Computed values

MgI2 (P3m1), sheet, 1 layer by r2SCAN+D3(BJ)+SOC -> cleavage energy Ecl 0.19 J/m²
Ca-Ga compound CaGa₄ (I4/mmm, no. 139) by HSE06 -> density of states N(E) averaged over approximately EF ± 0.2 eV 0.161 states/eV per atom
rubidium nickel bromide (RbNiBr₃) (P6₃/mmc, no. 194), (101̄0) facet, 6.3 Å thick by WC (remark: not the ground state; doubtful: it includes the strain energy of another functional's geometry) -> E_surf 0.13 J/m²
Hf-Al compound Hf₈Al (I4/mmm, no. 139) by PET-OMat-S (machine-learned potential) -> VRH shear modulus G 48.39 GPa, VRH-averaged elastic modulus E 124.7 GPa, C11 168.4 GPa, C12 55.71 GPa, C13 75.72 GPa, C33 135.0 GPa
La-Pd-Sn compound LaPd₄Sn₆ (I4̄2m, no. 121), (001) facet, 10.0 Å thick by r2SCAN+D3(BJ) -> E_surf 0.80 J/m²
scandium indium aluminum nitride (ScIn₂AlN₄) (P3m1, no. 156), Al-site Zn (Zn_Al), 1/4 substitution by r2SCAN (remark: doubtful: the moment doesn't fit the electron count, so bands are partly filled on this k-mesh) -> total spin moment ms of the cell 0.748 μ_B, maximum spin magnetic moment on a single atom 0.169 μ_B
cobalt nickel silicide (CoNiSi) (Pnma, no. 62), (001) facet, 10.5 Å thick by PBEsol -> density of states N(E) averaged over approximately EF ± 0.2 eV 0.959 states/eV per atom
Cs₂GeCl₅I (I4mm, no. 107) by AM05 (remark: doubtful: it includes the strain energy of another functional's geometry) -> formation enthalpy -1.49 eV/atom